Relaxed structures from a DFT study of Se on As's site at the As core of the 90° Shockley partial in GaAs (F-43m)

They can include metastable forms and reference structures, such as a clean host or a free molecule. Learned potentials proposed many of the starting structures, and made any amorphous part.

The defect in the dipole's cell (As287Ga288Se, net moment 1 μB), relaxed in r2SCAN:
576
Lattice="19.6274 -19.6999 0.0151 21.968 19.6999 -0.0305 0 0 16.0337" pbc="T T T"
As 20.434 -16.829 0.024
Ga 22.721 -15.998 0.02
As 15.68 -13.536 0.024
As 22.618 -13.544 0.012
Ga 17.998 -12.712 0.021
As 10.982 -10.264 0.027
As 17.966 -10.251 0.012
Ga 13.313 -9.423 0.005
Ga 20.284 -9.434 0.007
As 20.317 -6.975 0.003
Ga 29.455 -6.258 0.004
Ga 8.598 -6.127 0.021
Ga 15.699 -6.142 0.002
As 8.508 -3.666 0.024
As 36.191 -3.73 0.044
Ga 3.814 -2.873 0.022
Ga 18.184 -2.867 -0.004
As 18.524 -0.421 -0.005
As 38.154 -0.426 0.016
Ga 1.12 0.415 0.032
As 35.445 2.823 0.025
As 21.142 2.874 -0.013
As 14.357 3.005 -0.01
Ga 37.751 3.701 0.011
Ga 16.642 3.761 -0.008
As 30.612 6.077 0.019
As 16.709 6.196 -0.001
As 23.585 6.16 -0.009
Ga 32.947 6.942 0.011
Ga 19.003 7.003 -0.009
Ga 25.918 6.966 -0.005
As 19.02 9.449 -0.001
As 25.95 9.429 -0.003
Ga 14.424 10.232 0.016
Ga 28.277 10.248 0.009
Ga 21.32 10.27 -0.008
As 21.279 12.724 -0.005
As 28.25 12.715 -0.002
Ga 16.665 13.524 0.01
Ga 23.583 13.541 -0.008
As 23.477 15.997 -0.01
Ga 18.828 16.82 0.004
Ga 31.757 -3.077 0.11
Se 31.54 -0.648 0.13
As 3.468 -0.419 0.079
Ga 7.905 0.411 0.07
Ga 35.793 0.352 0.137
Ga 30.599 3.581 0.058
As 14.389 12.673 0.052
Ga 13.89 0.623 0.255
Ga 11.634 0.617 1.318
Ga 12.175 -6.06 1.949
As 12.236 -3.574 1.86
Ga 24.326 0.421 1.919
As 10.97 2.937 1.9
Ga 8.705 7.017 1.946
As 16.986 -16.822 2.034
Ga 19.284 -15.989 2.03
As 19.171 -13.535 2.021
As 26.047 -13.504 1.99
Ga 14.475 -12.747 2.03
Ga 21.473 -12.715 2.014
As 14.467 -10.263 2.016
As 21.434 -10.26 2.009
As 28.308 -10.253 1.983
Ga 30.62 -9.493 1.994
Ga 9.818 -9.402 2.033
Ga 16.8 -9.434 2.019
Ga 23.735 -9.435 2.005
As 30.607 -7.069 1.992
As 16.837 -6.964 2.02
As 23.757 -6.984 2
As 9.828 -6.907 2.021
Ga 19.173 -6.151 2.009
Ga 26.06 -6.179 1.992
As 5.027 -3.677 2.034
As 19.299 -3.69 2.011
As 26.148 -3.725 1.986
Ga 21.637 -2.857 1.992
Ga 28.452 -2.938 1.991
Ga 14.675 -2.815 1.979
Ga 35.105 -2.796 2.05
As 28.757 -0.482 1.966
As 21.964 -0.409 1.975
Ga 17.487 0.425 2.019
Ga 39.293 0.42 1.999
As 4.241 2.872 2.009
As 17.714 2.879 1.997
As 24.64 2.868 1.975
Ga 34.21 3.56 2.039
Ga 20.021 3.707 1.993
Ga 27.021 3.653 1.982
Ga 6.492 3.758 1.966
Ga 13.214 3.829 1.97
As 27.094 6.126 1.991
As 34.11 6.065 2.012
As 13.271 6.246 1.996
As 20.127 6.162 1.995
Ga 29.446 6.92 2.029
Ga 15.574 7.001 2.002
Ga 22.438 6.989 1.994
As 15.577 9.438 2.013
As 22.472 9.447 1.998
As 29.467 9.414 2.011
Ga 17.867 10.261 2.002
Ga 24.788 10.267 1.999
As 17.825 12.707 2.005
As 24.761 12.729 1.999
Ga 20.114 13.535 2
Ga 27.08 13.56 2.004
As 20.004 15.984 1.996
Ga 22.286 16.815 1.992
As 21.986 19.272 1.996
Ga 32.873 -6.204 2.073
As 32.863 -3.759 2.148
Ga 7.346 -2.804 2.069
As 15.191 -0.4 2.059
As 34.537 -0.435 2.066
Ga 4.649 0.425 2.072
As 31.757 2.73 2.091
As 7.035 -0.348 2.208
Ga 31.084 0.358 2.355
As 11.755 -0.365 3.651
Ga 11.179 -2.76 3.918
Ga 27.625 0.389 3.907
Ga 35.883 0.375 3.879
Ga 9.86 3.81 3.931
As 9.849 6.239 3.942
As 20.442 -16.825 4.034
Ga 22.729 -15.993 4.029
As 15.691 -13.535 4.028
As 22.619 -13.543 4.019
Ga 18.006 -12.712 4.024
Ga 24.908 -12.719 4.009
As 10.981 -10.27 4.032
As 17.973 -10.254 4.018
As 24.864 -10.274 4.005
Ga 27.159 -9.475 3.991
Ga 13.303 -9.394 4.011
Ga 20.289 -9.437 4.013
As 20.321 -6.98 4.009
As 27.155 -7.044 3.994
As 13.321 -6.903 3.988
Ga 29.464 -6.329 3.994
Ga 22.633 -6.153 4.003
Ga 15.676 -6.112 4.021
Ga 8.672 -6.016 4.031
As 29.462 -3.919 3.975
As 22.748 -3.698 3.996
As 36.233 -3.736 4.017
As 15.771 -3.643 4.029
As 8.697 -3.505 4.036
Ga 3.788 -2.885 4.028
Ga 25.063 -2.88 3.987
Ga 18.153 -2.848 4.011
As 3.459 -0.427 4.029
As 25.325 -0.427 3.97
As 38.224 -0.422 4.013
Ga 1.137 0.421 4.016
Ga 14.056 0.412 4.049
Ga 20.857 0.427 4.007
As 28.154 2.81 4.009
As 35.464 2.831 4.033
As 14.288 2.881 3.956
As 21.151 2.876 3.993
As 7.578 2.996 3.994
Ga 16.584 3.698 3.995
Ga 23.488 3.703 3.982
Ga 37.765 3.707 4.005
As 16.681 6.152 4.003
As 23.596 6.165 3.991
Ga 32.947 6.933 4.015
Ga 12.14 7.028 3.998
Ga 18.982 6.975 3.998
Ga 25.93 6.981 3.99
As 19.008 9.427 4.001
As 12.131 9.453 4
As 25.971 9.452 3.997
Ga 14.433 10.236 4.015
Ga 21.309 10.256 4.002
Ga 28.304 10.287 4.006
As 14.409 12.67 4.033
As 21.271 12.71 4.003
As 28.307 12.775 4.001
Ga 16.684 13.522 4.011
Ga 23.573 13.531 4.002
As 23.46 15.985 3.999
Ga 18.864 16.822 4.007
As 18.506 -0.403 4.062
Ga 30.595 3.559 4.093
As 30.608 6.061 4.054
Ga 31.677 -3.036 4.177
Ga 8.064 0.609 4.281
As 31.203 -0.641 4.709
Ga 10.318 0.607 5.343
As 28.886 -0.621 5.735
As 34.875 -0.452 5.94
As 10.945 2.929 5.911
As 16.979 -16.821 6.046
Ga 19.282 -15.991 6.041
As 19.168 -13.536 6.032
As 26.046 -13.501 6.026
Ga 14.513 -12.704 6.028
Ga 21.472 -12.718 6.026
As 21.433 -10.263 6.019
As 28.31 -10.254 5.996
As 14.485 -10.235 6.013
Ga 30.612 -9.474 6.02
Ga 9.818 -9.403 6.033
Ga 16.814 -9.424 6.02
Ga 23.733 -9.439 6.008
As 16.849 -6.963 6.012
As 23.754 -6.99 6.007
As 30.609 -7.046 6.02
As 9.827 -6.91 6.033
Ga 19.18 -6.15 6.011
Ga 26.06 -6.198 6
Ga 12.171 -6.06 6.011
As 26.132 -3.751 5.994
As 5.004 -3.705 6.024
As 19.304 -3.694 6.005
As 12.225 -3.568 6.007
Ga 28.437 -3.019 5.959
Ga 21.639 -2.862 6
Ga 35.103 -2.915 6.015
Ga 7.311 -2.826 6.021
As 21.958 -0.414 6.006
Ga 24.275 0.44 5.982
Ga 39.333 0.429 6.002
As 4.236 2.88 6.021
As 17.695 2.873 6.004
As 24.618 2.883 5.994
Ga 13.236 3.727 5.968
Ga 20.014 3.696 5.995
Ga 26.982 3.695 5.98
Ga 34.268 3.683 6.036
Ga 6.5 3.76 6.024
As 34.162 6.147 6.02
As 13.259 6.172 5.986
As 20.122 6.155 6.002
As 27.079 6.156 6.002
Ga 8.71 7.009 5.963
Ga 15.554 6.98 6.004
Ga 22.436 6.979 5.996
Ga 29.43 6.951 6.028
As 15.57 9.423 6.015
As 22.469 9.437 6.004
As 29.46 9.434 6.015
Ga 17.867 10.24 6.005
Ga 24.786 10.253 6.003
As 17.834 12.684 6.003
As 24.753 12.713 6.004
Ga 20.119 13.53 6.01
Ga 27.069 13.537 6.001
As 20.018 15.983 6.01
Ga 22.299 16.821 6.011
As 22.038 19.284 6.015
Ga 32.904 -6.268 6.065
As 32.882 -3.838 6.117
Ga 14.635 -2.785 6.055
As 6.771 -0.409 6.103
Ga 4.483 0.423 6.061
Ga 17.322 0.429 6.063
As 31.935 2.809 6.122
As 14.928 -0.333 6.193
Ga 32.626 0.43 6.392
As 10.194 -0.394 7.659
Ga 27.875 0.416 7.843
Ga 10.82 -2.786 7.92
As 25.481 -0.419 7.912
Ga 35.944 0.378 7.939
Ga 9.873 3.777 7.93
As 20.443 -16.825 8.048
Ga 22.729 -15.992 8.04
As 15.683 -13.532 8.039
As 22.627 -13.536 8.03
Ga 18.003 -12.709 8.037
Ga 24.907 -12.676 8.018
As 10.981 -10.258 8.042
As 17.969 -10.248 8.029
As 24.879 -10.234 8.014
Ga 13.313 -9.42 8.02
Ga 20.287 -9.432 8.023
Ga 27.183 -9.434 7.999
As 20.319 -6.973 8.019
As 27.201 -6.988 8.004
As 13.351 -6.945 7.995
Ga 22.636 -6.15 8.011
Ga 29.507 -6.2 8.017
Ga 8.597 -6.126 8.038
Ga 15.698 -6.141 8.019
As 36.231 -3.783 8.011
As 8.506 -3.665 8.041
As 15.822 -3.683 8.013
As 22.755 -3.69 8.005
As 29.566 -3.746 8.002
Ga 3.818 -2.876 8.045
Ga 18.18 -2.866 8.014
Ga 25.076 -2.862 7.988
As 18.518 -0.42 8.013
As 38.251 -0.434 8.01
Ga 20.84 0.43 7.994
As 35.458 2.821 8.038
As 7.63 2.884 8.005
As 21.139 2.878 8.004
As 28.188 2.853 7.958
As 14.357 3.004 8.006
Ga 23.474 3.71 7.997
Ga 37.766 3.709 8.026
Ga 16.641 3.763 8.007
As 30.606 6.097 8.031
As 9.842 6.209 7.961
As 16.708 6.198 8.01
As 23.582 6.164 8.007
Ga 12.14 6.986 7.987
Ga 19.003 7.002 8.008
Ga 25.916 6.972 8.01
Ga 32.944 6.95 8.018
As 12.134 9.415 7.993
As 19.02 9.448 8.014
As 25.948 9.433 8.013
Ga 14.431 10.215 8.026
Ga 28.277 10.249 8.021
Ga 21.321 10.266 8.011
As 21.282 12.719 8.015
As 28.249 12.716 8.013
Ga 16.69 13.478 8.007
Ga 23.586 13.538 8.013
As 23.482 15.993 8.015
Ga 18.857 16.801 8.014
As 3.485 -0.42 8.111
Ga 1.147 0.42 8.075
Ga 7.903 0.41 8.088
Ga 30.599 3.611 8.062
As 14.406 12.65 8.058
Ga 31.881 -3.015 8.177
Ga 13.891 0.622 8.272
As 32.451 -0.63 8.677
Ga 11.634 0.616 9.333
As 34.708 -0.607 9.809
As 12.236 -3.572 9.877
As 28.751 -0.475 9.9
Ga 24.319 0.427 9.932
As 10.971 2.935 9.916
As 19.172 -13.533 10.038
As 26.046 -13.505 10.008
Ga 14.472 -12.749 10.042
Ga 21.475 -12.713 10.031
As 14.465 -10.264 10.032
As 21.437 -10.258 10.024
As 28.305 -10.258 10
Ga 30.615 -9.508 10.007
Ga 9.818 -9.398 10.049
Ga 16.798 -9.435 10.035
Ga 23.738 -9.432 10.02
As 30.603 -7.084 10.007
As 16.835 -6.965 10.036
As 23.763 -6.98 10.014
As 9.828 -6.905 10.037
Ga 19.171 -6.152 10.025
Ga 26.068 -6.173 10.003
Ga 12.175 -6.058 9.966
As 19.297 -3.69 10.027
As 26.156 -3.717 9.993
Ga 35.109 -3.024 10.03
Ga 21.634 -2.856 10.006
Ga 28.463 -2.934 9.994
Ga 14.675 -2.814 9.998
As 21.96 -0.408 9.989
Ga 17.487 0.427 10.04
Ga 39.283 0.428 10.03
As 4.243 2.871 10.03
As 17.713 2.882 10.014
As 24.636 2.873 9.99
Ga 34.161 3.563 10.029
Ga 20.02 3.71 10.013
Ga 27.015 3.662 9.995
Ga 6.493 3.757 9.985
Ga 13.214 3.826 9.986
As 27.091 6.133 10.006
As 34.103 6.067 10.018
As 13.271 6.242 10.013
As 20.125 6.165 10.015
Ga 29.44 6.934 10.043
Ga 8.703 7.013 9.961
Ga 15.576 6.995 10.018
Ga 22.438 6.989 10.014
As 15.579 9.428 10.03
As 22.471 9.446 10.019
As 29.464 9.423 10.027
Ga 17.87 10.253 10.023
Ga 24.788 10.266 10.019
As 17.827 12.699 10.029
As 24.761 12.727 10.021
Ga 20.116 13.527 10.021
Ga 27.081 13.557 10.024
As 20.005 15.979 10.022
Ga 22.287 16.813 10.016
As 21.977 19.272 10.027
As 16.99 -16.818 10.052
Ga 19.291 -15.986 10.05
Ga 32.891 -6.308 10.104
As 5.029 -3.68 10.056
Ga 7.347 -2.806 10.088
As 15.191 -0.399 10.077
Ga 4.654 0.425 10.102
As 31.705 2.768 10.115
As 32.86 -3.884 10.198
As 7.039 -0.349 10.23
Ga 31.003 0.391 10.339
As 11.754 -0.364 11.668
Ga 11.179 -2.76 11.936
Ga 27.642 0.388 11.886
Ga 9.861 3.807 11.947
Ga 22.73 -15.994 12.048
As 15.676 -13.546 12.043
As 22.617 -13.544 12.036
Ga 17.997 -12.721 12.04
Ga 24.906 -12.722 12.026
As 10.982 -10.268 12.047
As 17.968 -10.261 12.034
As 24.86 -10.277 12.022
Ga 27.155 -9.48 12.008
Ga 13.304 -9.394 12.028
Ga 20.285 -9.442 12.028
As 20.319 -6.983 12.023
As 27.149 -7.048 12.008
As 13.322 -6.902 12.005
Ga 29.459 -6.34 12.008
Ga 22.631 -6.154 12.015
Ga 15.677 -6.112 12.038
Ga 8.673 -6.018 12.049
As 29.449 -3.928 11.982
As 22.747 -3.699 12.006
As 15.773 -3.643 12.046
Ga 3.786 -2.885 12.049
Ga 25.062 -2.877 11.993
Ga 18.154 -2.847 12.028
As 25.335 -0.425 11.971
As 38.082 -0.43 11.973
Ga 1.119 0.418 12.047
Ga 20.864 0.426 12.027
Ga 35.696 0.406 11.984
As 28.15 2.816 12.019
As 14.288 2.881 11.974
As 21.153 2.876 12.011
As 35.418 2.853 12.028
As 7.579 2.993 12.011
Ga 16.584 3.698 12.014
Ga 23.49 3.701 12.002
Ga 37.755 3.694 12.015
As 9.847 6.234 11.958
As 16.681 6.152 12.023
As 23.597 6.163 12.011
Ga 32.944 6.936 12.029
Ga 12.139 7.021 12.014
Ga 18.981 6.977 12.02
Ga 25.932 6.978 12.012
As 12.128 9.444 12.015
As 19.006 9.43 12.027
As 25.972 9.449 12.017
Ga 14.437 10.202 12.043
Ga 21.307 10.256 12.023
Ga 28.304 10.287 12.026
As 21.267 12.711 12.028
As 28.308 12.773 12.021
Ga 16.681 13.499 12.041
Ga 23.571 13.53 12.022
As 23.456 15.985 12.023
Ga 18.843 16.817 12.02
As 20.441 -16.826 12.054
As 36.22 -3.752 12.069
As 8.698 -3.507 12.054
As 3.448 -0.428 12.053
As 18.51 -0.402 12.08
Ga 14.055 0.413 12.068
Ga 30.572 3.603 12.114
As 30.598 6.09 12.074
As 14.416 12.628 12.077
Ga 31.664 -3.052 12.175
Ga 8.068 0.608 12.3
As 31.133 -0.647 12.59
Ga 10.322 0.608 13.364
As 28.86 -0.632 13.73
As 10.947 2.93 13.93
As 19.158 -13.544 14.048
As 26.044 -13.505 14.042
Ga 14.509 -12.708 14.048
Ga 21.464 -12.725 14.042
As 21.425 -10.269 14.035
As 28.304 -10.262 14.012
As 14.484 -10.238 14.03
Ga 30.607 -9.483 14.034
Ga 16.813 -9.426 14.036
Ga 23.726 -9.446 14.023
As 30.59 -7.059 14.038
As 16.849 -6.965 14.028
As 23.744 -6.996 14.021
Ga 19.182 -6.151 14.027
Ga 26.048 -6.204 14.012
Ga 12.173 -6.06 14.029
As 26.113 -3.757 14.004
As 5.005 -3.707 14.041
As 19.308 -3.694 14.02
As 12.226 -3.569 14.024
Ga 28.418 -3.037 13.969
Ga 21.645 -2.863 14.016
Ga 7.313 -2.827 14.038
As 21.975 -0.416 14.022
Ga 24.301 0.432 14.003
Ga 39.209 0.414 14.017
As 4.237 2.878 14.038
As 17.695 2.873 14.022
As 24.623 2.877 14.014
Ga 13.236 3.728 13.987
Ga 20.016 3.695 14.014
Ga 26.987 3.682 14.005
Ga 6.5 3.757 14.04
As 27.082 6.146 14.023
As 34.157 6.148 14.035
As 13.258 6.173 14.005
As 20.123 6.154 14.02
Ga 8.707 7.003 13.978
Ga 15.556 6.976 14.029
Ga 22.438 6.977 14.016
As 15.57 9.417 14.049
As 22.47 9.435 14.022
As 29.46 9.435 14.038
Ga 17.861 10.249 14.032
Ga 24.787 10.251 14.021
As 17.822 12.699 14.046
As 24.753 12.711 14.022
Ga 20.107 13.54 14.03
Ga 27.07 13.536 14.019
As 19.996 15.996 14.032
Ga 22.281 16.826 14.025
As 21.957 19.284 14.016
As 16.958 -16.826 14.058
Ga 19.269 -16 14.054
Ga 9.819 -9.406 14.052
As 9.829 -6.912 14.051
Ga 32.885 -6.28 14.084
As 32.847 -3.848 14.123
Ga 35.063 -2.92 14.065
Ga 14.636 -2.785 14.073
As 34.794 -0.459 14.06
As 6.773 -0.411 14.12
Ga 4.485 0.422 14.075
Ga 17.325 0.428 14.081
As 31.913 2.819 14.118
Ga 34.243 3.684 14.069
Ga 29.429 6.954 14.059
As 14.929 -0.333 14.211
Ga 32.532 0.425 14.238
As 10.195 -0.394 15.677
Ga 10.821 -2.788 15.937
As 25.502 -0.427 15.942
Ga 27.918 0.384 15.894
Ga 9.874 3.779 15.947
Ga 24.898 -12.689 16.034
As 24.862 -10.251 16.03
Ga 27.163 -9.461 16.016
As 27.159 -7.025 16.021
As 13.352 -6.947 16.012
Ga 22.634 -6.153 16.029
As 29.476 -3.831 16.017
As 15.824 -3.684 16.029
As 22.755 -3.693 16.023
Ga 25.077 -2.865 16.01
Ga 20.849 0.426 16.009
As 28.193 2.831 15.983
As 7.631 2.885 16.022
Ga 23.478 3.705 16.017
As 9.841 6.211 15.978
Ga 12.139 6.991 16.006
As 12.132 9.42 16.012
